Formula	System	Method	Remark	Result
pristine NiAl (110) facet	surface Ni atom (bonded to 6 Al and 4 Ni, and to Cl and W of the adsorbate; level with the adsorbate-free surface's top heavy atom) beside intact adsorbed WCl6, adsorption density 1.08 nm⁻²	r2SCAN ΔSCF on r2SCAN+rVV10 geometries	its lab check passed, but had no case like this; partly dissociated, with a bond stretched by over 18%; may be in another magnetic state; at best metastable, as a reacted form is lower	Ni 2p3/2 binding energy (referenced to the Fermi level, calibrated to one measured line) 852.74 eV; EB(Ni 2p3/2) − EB(substrate Ni 2p3/2) -0.13 eV; ΔBE_initial(Ni 2p3/2) vs. substrate peak 0.00 eV; final-state relaxation term in BE(Ni 2p3/2) − BE(substrate Ni 2p3/2) -0.13 eV
clean NiSi(010) surface (indexed in Pnma with b as the shortest axis)	surface Ni atom (bonded to 4 Si, and to Cl of the adsorbate; 0.1 Å above the adsorbate-free surface's top heavy atom) beside intact adsorbed WCl5, adsorption density 0.89 nm⁻²	r2SCAN ΔSCF on r2SCAN+rVV10 geometries	its lab check passed, but had no case like this; the thin slab distorts; the surface is metastable, as it has a lower form; its calibration, in a metal, may not carry over; at best metastable, as a reacted form is lower	Ni 2p3/2 binding energy (referenced to the Fermi level, calibrated to one measured line) 852.84 eV
SiO2(101) (α-cristobalite, single SiOH: 4.9 nm⁻²)	Ni atom (in CHNiO2; bonded to 2 O and C, and to 2 O of the surface) of the adsorbed product of the step O-Ni(C5H5)* + HCOOH → O-Ni(O2CH)* + CpH (earlier: NiCp2 binds at O-H and loses Cp as CpH), adsorption density 0.61 nm⁻²	r2SCAN ΔSCF on r2SCAN+rVV10 geometries	its lab check passed, but had no case like this; its calibration, in a metal, may not carry over; the product may have lower forms; less sure, as electrons probably drifted into a level that the hole pulls down; about the mean of a spin-split line; functionals disagree widely; less sure for a transition metal in a compound	Ni 2p3/2 core-level binding energy (CLBE, from the surface's pre-adsorption vacuum level, aligned to one measured peak) 861.50 eV
bare Ni(111) surface	surface Ni atom (bonded to 9 Ni, and to C and Co of the adsorbate; 0.1 Å above the adsorbate-free surface's top heavy atom) beside the adsorbed product of the step CoCp(CO)2 → Co(C5H5)(CO)* + CO*, adsorption density 1.20 nm⁻²	RPBE ΔSCF on r2SCAN+rVV10 geometries	its lab check passed, but had no case like this; its calibration, in a metal, may not carry over; the product may have lower forms; about the mean of a spin-split line	Ni 2p3/2 binding energy (referenced to the Fermi level, calibrated to one measured line) 852.17 eV